Simulation summary

3C-GaP, V_Ga–S_P complex, charge -1, spin 1/2, about Cs symmetry, nucleus: P with 4 Ga at 2.36 to 2.41 Å, 3.98 Å from the atom with the most spin, mean of 2 alike
functional: DD-PBE0 on HSE06 geometries
net spin within the atom's Voronoi cell: 0.038 electrons

Ir(CH₂CHCH₂)₃* → Ir(CH₂CHCH₂)₂(CH₂CCH₂)* + H* on Ir(111) already carrying 1.9 × 10¹⁴ CH₂CHCH₂/cm², lateral cell area: 1.61 nm²
functional: harmonic transition-state theory on rev-vdW-DF2
remark: this method missed its lab check on clean surfaces' barriers; any barrier to entering the layer is left out; may be too fast, as any rise to the separated fragments isn't counted
log10 of the reactive sticking coefficient at 300 °C, neglecting site blocking by the layer: -0.1